Computed values

Crystal & Symmetry & Case & Functional & Remark & Result \\
\hline
monoclinic ZrO2 & P21/c & S on O's site, charge -1, spin 1/2, on the O site with 3 Zr at a mean 2.09 Å, about C1 symmetry, nucleus: O with 4 Zr at 2.15 to 2.28 Å, 2.15 Å from the atom with the most spin & hybrid DFT (HSE06) & - & isotropic hyperfine parameter a for ¹⁷O 1.71 MHz; anisotropic ¹⁷O hyperfine coupling constant b (A∥ = a + 2b) -5.87 MHz; nuclear quadrupole coupling constant of ¹⁷O -0.37 MHz; asymmetry of the EFG tensor 0.18; spin-up minus spin-down electron count in the atom's Voronoi cell 0.066 electrons; net p-electron spin within the atom's projector augmented-wave sphere 0.012 electrons \\
amorphous In-Ga-Zn oxide (In:Ga:Zn = 2:3:1) & - & In atom (bonded to 5 O; 3.75 Å from the defect) at interstitial H (charge +1; as a hydroxyl; nearest metals Ga at 2.4 Å, Ga at 2.5 Å, In at 2.7 Å, Ga at 2.9 Å and Ga at 3.0 Å) & DFT (r2SCAN) & not checked against measurements; a learned potential made the glass; without the cell's charged background, about 0.2 eV higher per unit of positive charge; with the core hole its sign may differ & In 1s binding energy shift in the initial-state approximation, relative to the In mean in the pristine film -0.17 eV; initial-state indium 1s core-electron binding energy minus that of the same atom without the defect 0.14 eV \\
2H-AlN & - & Y–Sc complex (Y(Al)–Sc(Al)), charge -1, spin 1/2, about C1 symmetry, nucleus: Y with 5 N at 2.15 to 3.00 Å, part of the defect, 3.05 Å from the atom with the most spin & hybrid DFT (HSE06) & - & spin-up minus spin-down electron count in the atom's Voronoi cell 0.215 electrons; spin-up minus spin-down s occupation in the atom's PAW sphere 0.009 electrons; net p-electron spin within the atom's projector augmented-wave sphere 0.073 electrons; d-orbital spin population in the atom's PAW sphere 0.131 electrons; f-electron spin density integrated over the atomic PAW sphere 0.010 electrons \\
La,Sc-codoped polar orthorhombic (Pca2_1) ZrO₂ with La on 6.25% and Sc on 6.25% of the cation sites and compensating vacancies on 3.12% of the O sites & - & zero stress, single Zr₂₈La₂Sc₂O₆₂ SQS, homogeneous polarization switching via Pbcm, O ions crossing the cation planes & DFT (LDA) & the same calculation in r2SCAN+rVV10 missed its lab check; a more distorted form of the stress-free polar phase is lower; real films switch at far lower fields & homogeneous-switching coercive field from the path's steepest slope, forward 15.7 MV/cm; backward intrinsic coercive field (maximum-slope estimate from the switching path) 20.5 MV/cm \\
Ir(CH2CHCH2)3 adsorbed on Ir(211) precovered with 7.7 NH per nm² & - & 1.82 nm² cell & RPBE//rev-vdW-DF2 & a rough estimate, and no saddle & penetration energy of the molecule through the preadsorbed layer vs. gas phase 2.45 eV \\
CoFe & Pm-3m & under (110)[1-11] shear, all other stress components relaxed & DFT (PBEsol) & - & smallest cobalt–cobalt separation at maximum stress between atoms that were neighbours at zero strain 2.62 Å; longest Co–Co bond length at peak stress (bonds as defined in the unstrained crystal) 3.09 Å; smallest iron–iron separation at maximum stress between atoms that were neighbours at zero strain 2.62 Å; longest Fe–Fe bond length at peak stress (bonds as defined in the unstrained crystal) 3.09 Å; min. Co-Fe distance at max. stress (neighbors defined at zero strain) 2.4 Å; maximum Co–Fe bond length at peak stress (bonds as defined in the unstrained crystal) 2.49 Å \\
aqueous [Pt(C2O4)(OH)(H2O)]⁻ & - & square planar, singlet, ligand bound by 2 carboxyl O; ligand, in any protonation state: oxalate & ωB97M-V/SMD//B3LYP-D4 with no outer waters & - & smallest Wiberg index between platinum and a coordinated carboxyl oxygen 0.33; WBI_max for Pt–O(carboxyl) 0.42; WBI of the Pt–O(hydroxide) bond 0.50; Wiberg bond index (WBI) of the Pt–water bond 0.32 \\
amorphous multicomponent oxide with In, Ga and Zn cations in a mole ratio of 2:1:2 & - & O atom (bonded to 1 In, 1 Ga and 2 Zn; 2.53 Å from the defect) at interstitial H (charge -1; as H on metal; nearest metals In at 1.8 Å, Zn at 1.9 Å, Ga at 2.7 Å, Zn at 2.8 Å and In at 3.6 Å) & HSE06 on r²SCAN geometries & such values missed their lab check; a learned potential made the glass; usually not the lowest form at this charge; includes a lasting rearrangement of the glass & ¹⁷O NMR quadrupolar coupling parameter C_Q 2.42 MHz \\
gaseous ZnHI & - & name: hydridoiodozinc & binary-encounter-Bethe (BEB) theory on G0W0 levels//ωB97X-D3(BJ) & not checked against measurements & σ_ion (total, electron impact, 10 eV) 0.0184 Å²; σ_ion (total, electron impact, 12 eV) 0.939 Å²; σ_ion (total, electron impact, 15 eV) 2.57 Å²; σ_ion (total, electron impact, 20 eV) 4.69 Å²; σ_ion (total, electron impact, 30 eV) 7.26 Å²; σ_ion (total, electron impact, 50 eV) 8.82 Å² \\
O interstitial near the interfaces of Hf₀.₅Zr₀.₅O₂ on SiO₂ on Si(001) & - & 0.1 Å into the Si from interface 4, the lower (001) face of Si against SiO2, bonded to 2 Si at charge 0, bonded to 2 Si at charge -2, Fermi level at the VBM of Si, against O2 molecules & HISS & one site in one model; not converged with the cell's size; its depth differs with its charge; not checked against measurements & formation energy (q = -2) 0.11 eV \\
two-step tungsten thermal ALD on a W(110) substrate with a WCl₅–AlH₃(N(CH₃)₃) pulse sequence & - & doses: 10 Pa for 2 s then 100 Pa for 10 s, with 5 s purges & a mean-field microkinetic model on r²SCAN+rVV10//rev-vdW-DF2 (worse than guessing on published processes) & this model missed its lab check; saturation is unsure, as dense layers rebuild the surface; no growth of W; that may be false, as this functional puts deposition too far uphill; the outcome rests on a by-product's vapour pressure, which is very unsure & net GPC (W, 100 °C) 0.14 atoms/nm² \\
otherwise clean GaSb(110) & - & reaction H2(g) + CH3* → H* + CH4(g) (exchange with a surface group; the molecule's H atom bonds to the surface group's C atom, and the rest of the molecule stays on the surface) at a surface Ga atom, a neighbouring Sb bears H, 1.58 nm² cell & RPBE//r²SCAN+rVV10 & not checked against measurements & adsorption energy of the reactant before it reacts (negative values mean binding) 0.06 eV; reaction energy after desorption of the gaseous product, relative to the separated reactants -0.28 eV; reaction energy ΔE, separated reactants → separated products, at the most favorable site found -0.52 eV; energy of the adsorbed products relative to the separated reactants, before desorption -0.16 eV; E_des of the gaseous product -0.12 eV \\
intact Ga–O bond close to the Al₂O₃/GaN(0001) interface & - & 0.1 Å into the amorphous Al2O3 from interface 1, the Ga face, (0001), of GaN against Al2O3, total charge 0, reaction: among the atoms of Ga-O + HF, a step that breaks Ga-O, Al-F, O-H and Al-F and forms Ga-F, O-H, O-Al and O-Al & r²SCAN + transition-state theory with a kT/h prefactor & one path at one site in one model; a more direct path may be much lower; not checked against measurements & base-10 logarithm of the zero-point-corrected forward rate in s⁻¹ at 125 °C -11.7; base-10 logarithm of the zero-point-corrected forward rate in s⁻¹ at 400 °C -1.4; log10(k_rev/s⁻¹) with zero-point energy correction at 125 °C 5.0; log10(k_rev/s⁻¹) with zero-point energy correction at 400 °C 8.5 \\
Hf_Ta in a-Ta₇₅Si₂₅ & - & mean value over the sites sampled & PBEsol on r²SCAN geometries & not checked against measurements; a learned potential made the glass & ΔE_sub, reference: bulk Hf, bulk Ta 0.23 eV \\
amorphous SiO₂ bearing 1.4 free OH groups per nm² & - & reaction Si(dmae)2* + Hdmae(g) → Si(dmae)3* + H* (on O) (dmae = 2-dimethylaminoethoxide) at a top Si atom (originally bonded to 4 O), in-plane supercell area: 1.45 nm2 & rev-vdW-DF2//r²SCAN+rVV10 & not checked against measurements; a state is an ion pair, not a neutral adsorbed molecule; a state may be metastable; another Si also takes a fifth neighbour, which the equation doesn't show; crowded by its periodic images; one patch of a glass that a learned potential made; the site is in a strained three-membered ring; the surface is metastable, as it has a lower form & reaction energy of ligand uptake -0.99 eV \\
ruthenium (0001) bearing a complete H adlayer in the fcc positions & - & C atom (in C16H40N4Ta, which has no bond to the surface; bonded to 3 H and C; one of 9 alike) of reacted Ta(NtBu)(NEt2)3 (turned into C16H40N4Ta (with H from the slab, with no bond to the surface)), adsorbate coverage of 0.63 per nm² & r²SCAN ΔSCF on r²SCAN+rVV10 geometries & not checked against measurements; other products may be lower; the hole is probably overscreened in this small cell & core-level C 1s binding-energy shift (relative to C bonded to 3 H and C in gaseous Ta(NtBu)(NEt2)3, a mean over 9 such atoms, after adding the adsorbate-free surface's work function) 0.58 eV; final-state (screening) part of the C 1s shift (relative to C bonded to 3 H and C in gaseous Ta(NtBu)(NEt2)3, a mean over 9 such atoms, after adding the adsorbate-free surface's work function) -1.36 eV \\
(111) BaTiO₃/CaTiO₃ perovskite SL & - & repeat unit of 3 then 1 cation planes, zero applied stress, P1 symmetry, axes a ≤ b ≤ c of the pseudocubic cell & DFT (PBEsol) & not checked against measurements; the cell is polar, so this may be a frozen ferroelectric's response & P_ion (formal charges) 31.7 μC/cm2 \\
gaseous AlO(OH) & - & name: hydroxooxoaluminium & binary-encounter-Bethe (BEB) theory on G0W0 levels//ωB97X-D3(BJ) & not checked against measurements & peak position of the electron-impact ionization cross section 80 eV \\
Si(100)-(2×1):H (one H per dimer atom) & - & reaction Si-H* + Ta(OEt)5 → Si-Ta(OEt)4* + EtOH (ligand exchange on a hydrogen-ended surface), computational cell spanning 1.18 nm^2 & r²SCAN+rVV10 & crowded by its periodic images & ZPE correction to the activation energy relative to the adsorbed state -0.05 eV; ΔZPE (separated reactants → transition state) -0.06 eV \\
α-GaN & - & O–Li complex (O(N)–Li(Ga)), charge +1, spin 1, about C1 symmetry, nucleus: O with 1 Li at 1.91 Å and 3 Ga at 1.95 to 1.98 Å, part of the defect, 3.45 Å from the atom with the most spin & PBEsol on HSE06 geometries & - & isotropic hyperfine parameter a for ¹⁷O 0.15 MHz; anisotropic ¹⁷O hyperfine coupling constant b (A∥ = a + 2b) -0.36 MHz; nuclear quadrupole coupling constant of ¹⁷O 4.24 MHz; spin-up minus spin-down electron count in the atom's Voronoi cell 0.008 electrons \\
rutile (TiO₂) & - & vacancy–Al complex (V(O)–Al(Ti)), charge +1, atom: Ti with 5 O at 1.77 to 1.97 Å, 2.2 Å from the defect & r²SCAN ΔSCF & such values missed their lab check, which had only other elements & Ti 2p core-level binding energy shift from the defect-free crystal -0.26 eV; initial-state component of the titanium 2p XPS chemical shift, referenced to the defect-free host -0.38 eV; final-state term of the Ti 2p CLS (referenced to the defect-free bulk) 0.12 eV \\
4H-SiC & P63mc & Mg on Si's site next to Mg on Si's site, on the hexagonal site of Si and the quasi-cubic site of Si, net spin 3 μB at charge -1 and 2 μB at charge -2, in a metastable form at charge -2 & hybrid DFT (HSE06) & the spin is unsure; the pair isn't bound at some charges & ΔQ (-1/-2) 0.79 amu^½ Å; largest shift in atomic position between the relaxed -1 and -2 charge states 0.09 Å \\
Si₀.₅Ge₀.₅(100)-(2×1):H (one H per dimer atom) & - & etch step (*Ge)2(*SiH)Ge• + CH2F2(g) → (*Ge)2(*SiH)GeF + CH2F(g) (the dangling bond taking F from CH2F2), lateral cell size: 1.22 nm² & r²SCAN+rVV10 & one random arrangement of the alloy & zero-point energy correction to the barrier relative to the adsorbed reactant -0.10 eV; ΔZPE (separated reactants → TS) -0.08 eV; ΔZPE_ads (before reaction) 0.02 eV; ΔZPE of reaction (isolated reactants to isolated products) -0.17 eV \\
the aqueous cleavage of the Si-Si bond of SiH(SiH3)2-SiH3 (a cluster model of silicon) by water & - & 2 further explicit waters, in pure water, direct path with no adduct & ωB97M-V/SMD//B3LYP-D4 & this method missed its lab check & Gibbs energy change ΔG for forming the prereaction complex from the separated reactants at 25 °C 23.9 kJ mol⁻¹; Gibbs energy of the transition state relative to the separated reactants (Si-O forming, Si-Si breaking and H transfer, 25 °C) 151.9 kJ mol⁻¹; Gibbs free energy change from the separated reactants to the product complex at 25 °C -31.7 kJ mol⁻¹ \\